First-principles data

PBEsol run on Rb2LiIrI4Br2 [C2/m] finished: m_e* = 0.86 mₑ
r2SCAN run on BaSI [Immm] finished: m_e* = 0.81 mₑ
r2SCAN run on NaCu2PSe2S2 [Fmm2] (remark: doubtful) finished: m_e* = 0.25 mₑ
PBEsol run on Mg4ZnCdAs4 [Cm] finished: m_e* = 0.24 mₑ
r2SCAN run on Cs2CaCdSb2 [P-4m2] finished: m_e* = 0.17 mₑ
r2SCAN run on RbZnBiF6 [P312] finished: m_e* = 1.10 mₑ
r2SCAN run on MgAgBr3 [R-3] finished: m_e* = 0.33 mₑ
r2SCAN+D4 run on Ca2CdTeO6 [R3] finished: m_e* = 0.43 mₑ
HSE06+D3(BJ) run on GaAlSe3 [Cmc21] finished: m_e* = 0.36 mₑ
r2SCAN run on RbLiMoO4 [I-4] finished: m_e* = 2.33 mₑ
PBEsol run on MgCdGe2P4 [I-4] (remark: doubtful) finished: m_e* = 0.17 mₑ
r2SCAN run on Ca2AuN [R-3m] finished: m_e* = 0.17 mₑ
r2SCAN run on KRhSe2 [R-3m] finished: m_e* = 0.34 mₑ
PBEsol+U run on LiCo2GaS4 [I-42m] (remark: doubtful) finished: m_e* = 2.03 mₑ
SOGGA11 run on B3N2P [Imm2] finished: m_e* = 0.25 mₑ
vdW-DF-cx run on Li2AuBr [Fm-3m] (remark: doubtful: the gap is so narrow that the bands may be inverted) finished: m_e* = 0.11 mₑ
LDA run on ordered AlAs0.25P0.75 [P3m1] finished: m_e* = 0.33 mₑ
AK13 run on ScCu3Al2O6 [P-3m1] finished: m_e* = 0.76 mₑ
revTPSS run on PbGaAlSe4 [P4/nbm] finished: m_e* = 0.16 mₑ
r2SCAN run on InGa6P7 [I-4m2] finished: m_e* = 0.32 mₑ
LDA run on Li3VS2Se2 [Cmm2] finished: m_e* = 2.04 mₑ
PBEsol+D3(BJ) run on K4Rb2Au4BrCl [I-4m2] finished: m_e* = 0.33 mₑ
PBEsol run on MgAl2GeN4 [Pm] finished: m_e* = 0.27 mₑ
PBEsol run on Sr3Ca2ZnN3Cl3 [Cm] finished: m_e* = 0.32 mₑ
r2SCAN run on GdCuO2 [P63/mmc] finished: m_e* = 0.69 mₑ
SG4 run on H2AlCl5 [P1] finished: m_e* = 0.55 mₑ
r2SCAN run on Cu2Sc2SO3 [Cm] (remark: doubtful) finished: m_e* = 1.00 mₑ
SCAN run on CsAgO2 [Pmmm] finished: m_e* = 0.88 mₑ
HSE06 run on Ca2SnPb3Te6 [C2] (remark: doubtful) finished: m_e* = 0.16 mₑ
r2SCAN+D3(BJ) run on Sr4OSe3 [R-3m] finished: m_e* = 0.42 mₑ
PBEsol run on Sr2BiInS5 [Cmc21] finished: m_e* = 0.27 mₑ
PBEsol run on KSnSb [R3m] (remark: doubtful) finished: m_e* = 0.26 mₑ